Simulation summary

Crystal, Theory, Remark, ΔH_rxn at 298 K [kJ mol⁻¹], ΔGr at 1 bar and 100 °C [kJ mol⁻¹], ΔGr at 1 bar and 200 °C [kJ mol⁻¹], ΔGr at 1 bar and 300 °C [kJ mol⁻¹], ΔGr at 1 bar and 400 °C [kJ mol⁻¹]
the gas-phase protolysis RuF5 + HCOOH → Ru(HCOO)F4 + HF, ωB97M-V//ωB97X-D3(BJ), this method missed its lab check on transition metals' reaction enthalpies, -87.3, -71.5, -67.6, -64.0, -60.6